DFT results

DFT-PBEsol gives NbZrCN [Pmma] (-0.5% biaxial strain in the (001) plane) an average DOS within approximately ±0.2 eV of the Fermi level of 0.231 states/eV per atom, an elastic strain energy of 1.229 meV/atom and an average in-plane stress (σxx + σyy)/2 (tensile > 0) of -3.252 GPa.

HISS predicts that Ni3Pd3Fe2 [Pmmm] (remark: doubtful: it relaxed to a cell whose proportions differ from the given one's by over 8%) has an average DOS within approximately ±0.2 eV of the Fermi level of 0.240 states/eV per atom, a spin polarization P close to the Fermi level of -11.57 % and a maximum site-projected spin moment of 3.637 Bohr magnetons.

DFT-r2SCAN gives Ga3NiCo2 [P4/mmm] (-1.5% biaxial strain in the (001) plane, other dimensions held) an average DOS within approximately ±0.2 eV of the Fermi level of 0.417 states/eV per atom, an elastic strain energy of 7.191 meV/atom and an average in-plane stress (σxx + σyy)/2 (tensile > 0) of -6.561 GPa.

rev-vdW-DF2 predicts that TaSiAs [P3_112] (remark: doubtful: the average over energy may be far from the value at the Fermi level itself, and can even change the other way) has an average DOS within approximately ±0.2 eV of the Fermi level of 0.449 states/eV per atom.

vdW-DF gives Pb3Au2 [P6_3/mmc] (+0.5% biaxial strain in the (0001) plane) an average DOS within approximately ±0.2 eV of the Fermi level of 0.546 states/eV per atom, an elastic strain energy of 0.524 meV/atom and an average in-plane stress (σxx + σyy)/2 (tensile > 0) of 0.220 GPa.

DFT-r2SCAN predicts that Ni8Zn [I4/mmm] (-2% uniaxial strain along [110]) has an average DOS within approximately ±0.2 eV of the Fermi level of 1.148 states/eV per atom, a spin polarization P close to the Fermi level of -70.53 % and a maximum site-projected spin moment of 0.613 Bohr magnetons.

DFT (LDA) predicts that zirconium nitride (ZrN) [P6_3/mmc] has an average DOS within approximately ±0.2 eV of the Fermi level of 0.231 states/eV per atom.

DFT (LDA) gives CoNbTa2Zr2 [C2/m] an average DOS within approximately ±0.2 eV of the Fermi level of 0.812 states/eV per atom.

DFT-PBEsol predicts that Cu5Ag2 [I4/mmm] (started as Immm) has an average DOS within approximately ±0.2 eV of the Fermi level of 0.297 states/eV per atom and a total energy with respect to the I4/mmm structure of 0.54 meV/atom.

LAK predicts that Mn5Ni [Amm2] has an average DOS within approximately ±0.2 eV of the Fermi level of 1.232 states/eV per atom.

r2SCAN+SOC gives InPt5Ge [P4/mmm] (+1.5% biaxial strain in the (001) plane, other dimensions held) an average DOS within approximately ±0.2 eV of the Fermi level of 0.493 states/eV per atom.

SCAN predicts that SnGeCSi5 [P222] has an average DOS within approximately ±0.2 eV of the Fermi level of 0.098 states/eV per atom.

mBEEF predicts that B2 rhodium aluminide (-0.75% biaxial strain in the (001) plane) has an average DOS within approximately ±0.2 eV of the Fermi level of 0.261 states/eV per atom, a Fermi velocity averaged over the Fermi surface of 5.623 10⁵ m/s, an elastic strain energy of 1.974 meV/atom and an average in-plane stress (σxx + σyy)/2 (tensile > 0) of -2.832 GPa.

OFR2 gives TiNi4Au [F-43m] an average DOS within approximately ±0.2 eV of the Fermi level of 0.635 states/eV per atom.

DFT-PBEsol predicts that Zn3Pt2SrBa [Cm] has an average DOS within approximately ±0.2 eV of the Fermi level of 0.428 states/eV per atom.

BEEF-vdW gives Ta5WNb2 [Imm2] an average DOS within approximately ±0.2 eV of the Fermi level of 1.218 states/eV per atom.